Crystal & Symmetry & Functional & Result \\
\hline
tetragonal NbRu & #123 & r2SCAN & single-crystal elastic constant C11 346 GPa; single-crystal elastic constant C12 202 GPa; single-crystal elastic constant C13 203 GPa; single-crystal elastic constant C33 338 GPa; single-crystal elastic constant C44 49.7 GPa; single-crystal elastic constant C66 55.1 GPa \\
monoclinic BiInSe$_2$ & #12 & r2SCAN+rVV10 & single-crystal elastic constant C11 132 GPa; single-crystal elastic constant C12 21.4 GPa; single-crystal elastic constant C13 18.1 GPa; single-crystal elastic constant C22 72.9 GPa; single-crystal elastic constant C23 25.9 GPa; single-crystal elastic constant C33 55.7 GPa \\
ScSe & P63/mmc & r2SCAN & single-crystal elastic constant C11 148 GPa; single-crystal elastic constant C12 50.5 GPa; single-crystal elastic constant C13 50.8 GPa; single-crystal elastic constant C33 149 GPa; single-crystal elastic constant C44 39.7 GPa \\
tetragonal Ag$_2$MgS$_4$Ti & #82 & r2SCAN & single-crystal elastic constant C16 0.5 GPa \\
monoclinic Ag$_4$Al$_2$Sr$_3$ & #12 & r2SCAN & single-crystal elastic constant C44 11.9 GPa; single-crystal elastic constant C55 16.1 GPa; single-crystal elastic constant C66 16.8 GPa; single-crystal elastic constant C15 2.3 GPa; single-crystal elastic constant C25 -4.4 GPa; single-crystal elastic constant C35 -4.1 GPa \\
monoclinic Ca$_2$CuGe & #11 & r2SCAN & single-crystal elastic constant C46 0.4 GPa \\
cubic CSbSc$_3$ & #221 & r2SCAN & single-crystal elastic constant C11 228 GPa; single-crystal elastic constant C12 45.8 GPa; single-crystal elastic constant C44 73.8 GPa \\
cubic Cl$_4$Hg$_3$O & #198 & r2SCAN & single-crystal elastic constant C11 28.7 GPa; single-crystal elastic constant C12 18.3 GPa; single-crystal elastic constant C44 10.0 GPa \\
monoclinic Bi$_2$CoMnO$_6$ & #15 & r2SCAN+U & single-crystal elastic constant C11 206 GPa; single-crystal elastic constant C12 70.0 GPa; single-crystal elastic constant C13 109 GPa; single-crystal elastic constant C22 197 GPa; single-crystal elastic constant C23 87.0 GPa; single-crystal elastic constant C33 265 GPa \\
tetragonal GaNiRuV & #119 & r2SCAN & single-crystal elastic constant C11 280 GPa; single-crystal elastic constant C12 206 GPa; single-crystal elastic constant C13 190 GPa; single-crystal elastic constant C33 323 GPa; single-crystal elastic constant C44 93.9 GPa; single-crystal elastic constant C66 161 GPa \\
monoclinic Ca$_3$Fe$_2$Ge$_4$ & #12 & r2SCAN & single-crystal elastic constant C11 89.8 GPa; single-crystal elastic constant C12 40.3 GPa; single-crystal elastic constant C13 28.7 GPa; single-crystal elastic constant C22 138 GPa; single-crystal elastic constant C23 23.3 GPa; single-crystal elastic constant C33 138 GPa \\
Ni5O6 & C2/m & r2SCAN+U & single-crystal elastic constant C46 10.5 GPa \\
triclinic C$_{12}$H$_{16}$Cl$_2$N$_2$Si & #2 & r2SCAN+rVV10 & single-crystal elastic constant C11 17.6 GPa; single-crystal elastic constant C12 11.4 GPa; single-crystal elastic constant C13 9.9 GPa; single-crystal elastic constant C22 22.3 GPa; single-crystal elastic constant C23 10.2 GPa; single-crystal elastic constant C33 22.6 GPa \\
orthorhombic HfSi$_2$Zr & #31 & r2SCAN & single-crystal elastic constant C44 102 GPa; single-crystal elastic constant C55 85.0 GPa; single-crystal elastic constant C66 149 GPa \\
tetragonal Ba$_2$In$_3$MgSn$_4$ & #115 & r2SCAN & single-crystal elastic constant C11 54.3 GPa; single-crystal elastic constant C12 43.4 GPa; single-crystal elastic constant C13 27.3 GPa; single-crystal elastic constant C33 62.6 GPa; single-crystal elastic constant C44 20.4 GPa; single-crystal elastic constant C66 9.5 GPa \\
Ba4Ag3Zn & Pmm2 & r2SCAN & single-crystal elastic constant C44 11.3 GPa; single-crystal elastic constant C55 11.1 GPa; single-crystal elastic constant C66 9.9 GPa \\
orthorhombic GaLaPt$_4$ & #65 & r2SCAN & single-crystal elastic constant C44 23.1 GPa; single-crystal elastic constant C55 96.4 GPa; single-crystal elastic constant C66 39.5 GPa \\
monoclinic AgAl$_2$Ca$_2$ & #12 & r2SCAN & single-crystal elastic constant C44 29.4 GPa; single-crystal elastic constant C55 18.4 GPa; single-crystal elastic constant C66 25.2 GPa; single-crystal elastic constant C15 -3.4 GPa; single-crystal elastic constant C25 4.9 GPa; single-crystal elastic constant C35 0.3 GPa \\
monoclinic Al$_3$Ca$_2$Pd$_2$ & #12 & r2SCAN & single-crystal elastic constant C46 2.1 GPa \\
BaAgAl2 & Cmcm & r2SCAN & single-crystal elastic constant C44 15.8 GPa; single-crystal elastic constant C55 38.0 GPa; single-crystal elastic constant C66 15.8 GPa \\
monoclinic S$_2$Sc$_3$Te$_2$ & #12 & r2SCAN & single-crystal elastic constant C44 25.9 GPa; single-crystal elastic constant C55 47.1 GPa; single-crystal elastic constant C66 34.3 GPa; single-crystal elastic constant C15 -11.9 GPa; single-crystal elastic constant C25 -6.6 GPa; single-crystal elastic constant C35 20.1 GPa \\
orthorhombic Mg$_5$Pt$_2$Sr & #71 & r2SCAN & single-crystal elastic constant C11 75.0 GPa; single-crystal elastic constant C12 37.1 GPa; single-crystal elastic constant C13 35.2 GPa; single-crystal elastic constant C22 107 GPa; single-crystal elastic constant C23 34.1 GPa; single-crystal elastic constant C33 71.4 GPa \\
La6Zn5In & Cmmm & r2SCAN & single-crystal elastic constant C44 34.8 GPa; single-crystal elastic constant C55 35.7 GPa; single-crystal elastic constant C66 10.7 GPa \\
monoclinic La$_3$SbTe$_2$ & #15 & r2SCAN+rVV10 & single-crystal elastic constant C11 97.9 GPa; single-crystal elastic constant C12 31.1 GPa; single-crystal elastic constant C13 48.2 GPa; single-crystal elastic constant C22 99.2 GPa; single-crystal elastic constant C23 48.6 GPa; single-crystal elastic constant C33 82.0 GPa \\